Simulation summary

crystal; space group; case; method; remark; result; measured
Be₃AlAsTe₃; #156; (11-20) facet; r²SCAN+rVV10; -; γ_surf 0.6 J/m2; -
Hf₅Ge₃; #193; (0001) facet; r2SCAN; -; workfunction 3.4 eV; -
Sr4GeSi3O8(OH)8; P1; -; HSE06; -; smallest HSE06 direct gap between the first and second conduction bands near the band edge (up to 5 eV) 1.91 eV; -
triclinic CaGe₂O₅; -; -; HSE06; -; calculated smallest direct gap 5.30 eV; -
orthorhombic sodium tantalum oxide; #62; -; r2SCAN; -; net magnetization 0.0 μB per atom; -
KWO₃; #201; (201) facet; r2SCAN; may be polar; γ_surf 0.8 J/m2; -
Li2VF6; R-3; -; r²SCAN+rVV10; -; ΔHf -3.2 eV atom⁻¹; -
Sc8V7O28(NO4); I-42m; (100) surface; r2SCAN; -; γ_surf 0.8 J/m2; -
SnPO4; P21/c; -; r2SCAN; -; "shear modulus 42 GPa; elastic modulus (E) 100 GPa"; -
TlAgCd₂S₄; #31; -; r²SCAN+rVV10; -; net magnetization 0.0 μB per atom; -
Gd15TiO24; R-3; -; r2SCAN; -; ΔHf -3.7 eV atom⁻¹; -
Ca₅Sn₂Te₈; #71; (110) facet; r2SCAN; -; γ_surf 0.3 J/m2; -
Sc₂Hf₅O₁₃; #2; -; r²SCAN+rVV10; -; ΔHf -3.8 eV atom⁻¹; -
Zr8Sn2N7; P-3m1; -; r²SCAN+rVV10; -; "crystal density 7.29 g/cc; cohesive energy 6.88 eV atom⁻¹; electronic DOS g(EF) 0.342 per eV per atom"; -
Hf3TiN4; R-3m; neutral N vacancy; r2SCAN; -; vacancy-induced change in total magnetic moment 0.00 Bohr magnetons; -
ThMo₆Te₈; #148; -; HSE06; -; "calculated smallest direct gap 0.85 eV; calculated SOC-corrected band gap 0.66 eV"; -
ullmannite-type IrSbS; -; -; r²SCAN+rVV10; -; "crystal density 10.35 g/cc; energy above the convex hull of competing phases -118 meV per atom; cohesive energy 5.05 eV atom⁻¹"; density 10.5 g/cm³ (tolovkite)
NaTaTe₂; #11; (001) facet; r²SCAN+rVV10; -; γ_surf 0.5 J/m2; -
CaTa₈O₁₈F₆; #47; -; r2SCAN; -; "crystal density 6.70 g/cc; energy above the convex hull of competing phases 54 meV per atom; cohesive energy 6.94 eV atom⁻¹"; -
Mg₆In₂N; #123; -; r2SCAN; -; minimum anti-site pair energy 0.82 eV; -
BiMg4Al5Te10; P1; Br on Te's site; the study of a defect in HSE06 (with r²SCAN+rVV10's lattice and size correction); -; "EC − ED for Br (HSE06) 0.80 eV; acceptor transition level of the defect above the valence band maximum (HSE06) 1.75 eV; HSE06 depth of the defect's deepest level from the nearer band edge 0.80 eV"; -
Zr₃₀Ag₅In₁₂Ga; #97; -; PBEsol; -; ΔHf -0.2 eV atom⁻¹; -
brannerite-type magnesium metavanadate; -; (111) facet; r2SCAN; -; γ_surf 0.7 J/m2; -
Na₂LiSb; #216; -; r²SCAN+rVV10; -; ΔHf -0.6 eV atom⁻¹; -
Ti3TaSn2C3; P21/m; -; r2SCAN; -; average volume per atom 14 Å³ per atom; -
La6(NH2)2As5; P21/c; -; r²SCAN+D4; -; net magnetization 0.0 μB per atom; -
Ta3Re; Immm; -; r2SCAN; -; average volume per atom 17 Å³ per atom; -
γ′-Cu₃Al; -; (102) facet; r2SCAN; -; workfunction 4.8 eV; -
CaHf₂SnS₆; #11; -; r²SCAN+rVV10; -; "shear modulus 27 GPa; elastic modulus (E) 67 GPa"; -
Bi₇MoO₈(NO₃)₈; #8; -; r²SCAN+rVV10; -; ΔHf -0.8 eV atom⁻¹; -
TiAl2Si; P42/mmc; -; r2SCAN; -; net magnetization 0.0 μB per atom; -
Cu₁₄MgO₁₆; #2; -; r²SCAN+U+rVV10; -; "crystal density 6.22 g/cc; energy above the convex hull of competing phases 73 meV per atom; electronic DOS g(EF) 0.17 per eV per atom"; -